r²SCAN run on TaN [P-6m2], free-standing 3.05 nm thick (10-10) film, 24 atomic layers, unlike faces with the top one Ta-terminated, 300 K, current along [0001], by projection on atomic spheres finished: fraction of the ballistic conductance carried by surface states (more than 75% of their weight within 5 Å of the surface) = 75 %
ωB97M-V//ωB97X-D3(BJ) run on gas-phase dissociative ionization e⁻ + PH(NEt2)2 → P(NEt2)2 + H⁺ + 2 e⁻ (remark: not checked against measurements) finished: thermodynamic energy threshold E_thr at 0 K = 16.65 eV
rev-vdW-DF2 run on surface dissociation step COH* + * → CO* + H* on Al/Ru-terminated RuAl(110) finished: transition-state O–H bond length for the bond being broken = 1.32 angstrom, magnitude of the TS imaginary frequency with the slab atoms held fixed = 1555 cm⁻¹, net Bader charge on the adsorbate in the activated complex = -0.53 e, zero-point energy correction to the forward activation energy = -0.19 eV
HSE06 on r²SCAN geometries run on In2O3 [Ia-3], bixbyite-type structure, in tension along [110], other stresses relaxed (remark: on a coarse k-mesh that may miss the band edges) finished: band gap at the r2SCAN maximum stress = 2.12 eV
transition-state theory on rev-vdW-DF2//r²SCAN+rVV10 run on GaF3(01-12) at its fivefold site, ligand transfer F* + SOCl2 → Cl* + SOFCl, which hands Cl to a top Ga atom (originally bonded to 5 F), 2.01 nm² cell (remark: r2SCAN+rVV10 missed its lab check on barriers; the barrier may be largely the molecule's release from another site; the products lie above the transition state) finished: log10 of the reaction rate per free site (s⁻¹) from the gas at 1 Torr and 150 °C = 2.6, log10 of the reaction rate per free site (s⁻¹) from the gas at 1 Torr and 250 °C = 2.1, log10 of the reaction rate per free site (s⁻¹) from the gas at 1 Torr and 350 °C = 1.8, log10 of the kinetic constant in s⁻¹ for the adsorbed molecule passing over the barrier at 150 °C = 3.0, log10 of the kinetic constant in s⁻¹ for the adsorbed molecule passing over the barrier at 250 °C = 4.8, log10 of the kinetic constant in s⁻¹ for the adsorbed molecule passing over the barrier at 350 °C = 6.0
LAK with a full core hole on r²SCAN geometries run on In-Ga-Zn oxide (amorphous, 3:1:1 metal atomic ratio), O atom (neighbours Ga at 1.84 Å (which has 4 O), Zn at 2.04 Å (5 O), Zn at 2.17 Å (4 O), In at 2.22 Å (4 O); 2.71 Å from the defect) at an O vacancy (charge 0; the missing O was bonded to 2 In and 2 Zn; nearest metals In at 1.6 Å, In at 1.8 Å, Zn at 2.3 Å, Zn at 2.5 Å and Zn at 3.2 Å) (remark: such values missed their lab check; a learned potential made the glass; includes a lasting rearrangement of the glass) finished: O K-edge XANES onset shift (same atom, with defect minus without) = -0.28 eV, E_centroid(with defect) − E_centroid(without defect) for the same atom's O K-edge absorption = -0.19 eV
rev-vdW-DF2 run on unmodified RuO2 (110) surface, ordered monolayer of C6H6O (R-OH → RO* + H*, R = phenyl, H* on a surface anion), 5.1 molecules per nm², 2 per cell (remark: r2SCAN+rVV10's magnetism here may be an artefact; without spin, though the layer may be magnetic) finished: average number of bonds anchoring the adsorbate to the surface = 1 per molecule, average adsorbate–substrate bond length d(O–Ru) = 2.06 angstrom
ωB97M-V//ωB97X-D3(BJ) run on gas-phase dissociative electron attachment e⁻ + Pt(CO)2(NMe3) → Pt(CO)2⁻ + NMe3 (remark: not checked against measurements) finished: thermodynamic energy threshold E_thr at 0 K = -0.21 eV
DD-PBE0 on HSE06 geometries run on O4SiZr [I4_1/amd], Al_Si–Al_Si, charge -1, spin 1/2, about Cs symmetry, nucleus: Al with 4 O at 1.70 to 1.81 Å, part of the defect, 1.81 Å from the atom with the most spin (remark: this charge is never the stable one) finished: atomic spin population (Voronoi partitioning) = -0.005 electrons
HSE06 on r²SCAN+rVV10 geometries run on Hf0.5Zr0.5O2 (polar orthorhombic Pca2₁) doped with Er on 6.25% of the cation sublattice and charge-balanced by vacancies on 1.56% of O sites, (111) film at 0% biaxial strain, one quasi-random Hf15Zr15Er2O63 cell, uniform polarization reversal through the tetragonal structure (remark: not checked against measurements) finished: energy barrier for polarization reversal = 47.1 meV per formula unit
r²SCAN on HSE06 geometries run on HfO4Zr [Pc], V_O–Ga_Hf, polar orthorhombic phase, Hf and Zr in alternate (001) planes, charge -2, spin 1/2, on the O site with 2 Hf and 1 Zr at a mean 2.11 Å, about C1 symmetry, nucleus: O with 2 Hf at 2.11 to 2.25 Å and 2 Zr at 2.16 to 2.20 Å, 2.2 Å from the atom with the most spin finished: ¹⁷O C_Q = 1.10 MHz, atomic spin population (Voronoi partitioning) = 0.062 electrons
DD-PBE0 on r²SCAN geometries run on additional Tl atom in F-doped silica glass (SiOF) with 7% F, Fermi level at mid-gap (remark: not checked against measurements; the glass is a bond-switching model) finished: energetically favored charge state = 1 e